DFT results

At the BEEF-vdW level, a Ta(Ti)⁰ center (next to 4 Ge and 6 Si) in Ti₃TaGe₂Si₆ (space group No. 21) (48 atoms per supercell) shows a near-Fermi-level density of states (DOS, window half-width ≈ 0.4 eV) of 0.292 states/eV per atom.

According to OFR2, Y₃Zr₃TaN₈ (space group No. 166) has a near-Fermi-level density of states (DOS, window half-width ≈ 0.4 eV) of 0.181 states/eV per atom.

According to DFT-r2SCAN, MgRh₂In (space group No. 225) has a near-Fermi-level density of states (DOS, window half-width ≈ 0.4 eV) of 0.327 states/eV per atom.

At the mTASK level, a Sb(Si) center (site 2 of 3) in Fe₁₁Si₅ (space group No. 221) (Sb doping level: 10%) shows a near-Fermi-level density of states (DOS, window half-width ≈ 0.4 eV) of 0.602 states/eV per atom, a spin polarisation in the vicinity of the Fermi level of -51.24 %, a net spin magnetization integrated over the cell of 50.04 μB and a largest on-site spin moment of 2.754 μB.

According to DFT-HSE06, a neutral Zr vacancy (site 1 of 2) in Zr4AsN2S (space group P-6m2) (32-atom cell) has a near-Fermi-level density of states (DOS, window half-width ≈ 0.4 eV) of 0.232 states/eV per atom.

According to DFT-r2SCAN, a Zr(U) center in La2O3-type uranium sesquinitride (1/12 substitution) has a near-Fermi-level density of states (DOS, window half-width ≈ 0.4 eV) of 0.576 states/eV per atom, a spin polarisation in the vicinity of the Fermi level of 89.39 %, a net spin magnetization integrated over the cell of 16 μB and a largest on-site spin moment of 1.586 μB.

According to mTASK, a Pd(Ni) center in rhombohedral nickel carbide (1/24 substitution) has a near-Fermi-level density of states (DOS, window half-width ≈ 0.4 eV) of 0.528 states/eV per atom.

According to HSE12s, a Sb(Se) center (site 2 of 3) in TiMo₃S₅Se₃ (space group No. 8) (1/6 substitution) has a near-Fermi-level density of states (DOS, window half-width ≈ 0.4 eV) of 0.374 states/eV per atom.

At the DFT-HSE06 level, a V(Ca)⁰ center (6-fold site) in CaPdNi₂ (space group No. 166) (36 atoms per supercell) shows a near-Fermi-level density of states (DOS, window half-width ≈ 0.4 eV) of 0.259 states/eV per atom, a spin polarisation in the vicinity of the Fermi level of -15.11 %, a net spin magnetization integrated over the cell of 13.01 μB and a largest on-site spin moment of 1.030 μB.

At the DFT-PBEsol level, a Zn(In) center in ScZrIn (space group No. 194) (1/12 substitution) (remark: doubtful: the cells may differ in a second way, such as a distortion that only some of them made, so their differences needn't come from the stated change) shows a near-Fermi-level density of states (DOS, window half-width ≈ 0.4 eV) of 1.207 states/eV per atom.

According to DFT-r2SCAN, InGaSb₂ (space group No. 160) has a near-Fermi-level density of states (DOS, window half-width ≈ 0.4 eV) of 0.045 states/eV per atom.

According to HSE12s+SOC, Y2Ir3Ga (space group R-3m) has a near-Fermi-level density of states (DOS, window half-width ≈ 0.4 eV) of 0.501 states/eV per atom.

At the DFT-HSE06 level, a V(Se)⁰ center in Ti₃PtSe₆ (space group No. 148) (30 atoms per supercell) shows a near-Fermi-level density of states (DOS, window half-width ≈ 0.4 eV) of 0.387 states/eV per atom.

According to DFT-PBEsol, Mg₆FePd₅In₂ (space group No. 1) (pair in the close arrangement) has a near-Fermi-level density of states (DOS, window half-width ≈ 0.4 eV) of 0.425 states/eV per atom, a spin polarisation in the vicinity of the Fermi level of -15.45 %, a net spin magnetization integrated over the cell of 3.561 μB, a largest on-site spin moment of 2.085 μB and a pair interaction energy E_int (negative values indicate attraction) of -0.243 eV.

At the DFT-PBEsol level, a C(As)⁰ center in Ti₄C₂AsP (space group No. 187) (32 atoms per supercell) shows a near-Fermi-level density of states (DOS, window half-width ≈ 0.4 eV) of 0.542 states/eV per atom.

At the r2SCAN-L level, TaNbN (space group No. 164) shows a near-Fermi-level density of states (DOS, window half-width ≈ 0.4 eV) of 0.452 states/eV per atom.

According to DFT-HSE06, a Hf(Sc) center in ScRhGe (space group No. 62) (1/8 substitution) has a near-Fermi-level density of states (DOS, window half-width ≈ 0.4 eV) of 0.285 states/eV per atom.

At the MS-PBEl level, a Rh(Ru) center in B2 ruthenium aluminide (space group No. 221) (1/16 substitution) shows a near-Fermi-level density of states (DOS, window half-width ≈ 0.4 eV) of 0.720 states/eV per atom.

At the optB86b-vdW level, a W(Sn) center in Cu₃Sn (space group No. 194) (W doping level: 25%) shows a near-Fermi-level density of states (DOS, window half-width ≈ 0.4 eV) of 0.454 states/eV per atom.

According to DFT-PBEsol, a V(Mg)⁰ center (next to 1 Au, 5 La, 4 Mg and 2 Ni) in Mg₄La₂NiAu (space group No. 38) (32 atoms per supercell) has a near-Fermi-level density of states (DOS, window half-width ≈ 0.4 eV) of 0.669 states/eV per atom.

According to r2SCAN+rVV10, Sr₂MoAlO₆ (space group No. 225) has a near-Fermi-level density of states (DOS, window half-width ≈ 0.4 eV) of 0.281 states/eV per atom, a spin polarisation in the vicinity of the Fermi level of 95.31 % and a largest on-site spin moment of 0.875 μB.

At the DFT-r2SCAN level, LaNiSb₂ (space group No. 129) shows a near-Fermi-level density of states (DOS, window half-width ≈ 0.4 eV) of 0.597 states/eV per atom.

According to rVV10, 1T-VS2 (space group P-3m1) has a near-Fermi-level density of states (DOS, window half-width ≈ 0.4 eV) of 0.631 states/eV per atom, a spin polarisation in the vicinity of the Fermi level of 9.85 % and a largest on-site spin moment of 0.561 μB.

At the DFT-HSE06 level, a W(Ta)⁰ center in TaNb₃W₂C₃ (space group No. 156) (36 atoms per supercell) shows a near-Fermi-level density of states (DOS, window half-width ≈ 0.4 eV) of 0.310 states/eV per atom.

At the DFT-PBEsol level, a P(C) center in Y₆In₂C (space group No. 225) (1/4 substitution) shows a near-Fermi-level density of states (DOS, window half-width ≈ 0.4 eV) of 0.680 states/eV per atom.

According to r2SCAN+SOC, L12 PdCu₃ (space group No. 221) has a near-Fermi-level density of states (DOS, window half-width ≈ 0.4 eV) of 0.363 states/eV per atom.

According to HISS, NiAs-type SnCu has a near-Fermi-level density of states (DOS, window half-width ≈ 0.4 eV) of 0.270 states/eV per atom.

According to DFT-HSE06, TiNbAu₈ (space group No. 83) has a near-Fermi-level density of states (DOS, window half-width ≈ 0.4 eV) of 0.271 states/eV per atom, a spin polarisation in the vicinity of the Fermi level of 29.24 % and a largest on-site spin moment of 0.884 μB.

At the DFT-r2SCAN level, a Hf(Ti)⁰ center in Hf₂Ti₃Rh (space group No. 166) (24 atoms per supercell) shows a near-Fermi-level density of states (DOS, window half-width ≈ 0.4 eV) of 1.177 states/eV per atom.

According to DFT-PBEsol, a V(Zr)⁰ center in Zr₂Ta₂WC₅ (space group No. 12) (30 atoms per supercell) has a near-Fermi-level density of states (DOS, window half-width ≈ 0.4 eV) of 0.302 states/eV per atom.

At the HSEsol level, a V(Au)⁰ center in CaAu₂ (space group No. 74) (24 atoms per supercell) shows a near-Fermi-level density of states (DOS, window half-width ≈ 0.4 eV) of 0.289 states/eV per atom.

At the DFT-HSE06 level, a V(Ir)⁰ center in TaMoIr₂ (space group No. 123) (32 atoms per supercell) shows a near-Fermi-level density of states (DOS, window half-width ≈ 0.4 eV) of 0.562 states/eV per atom.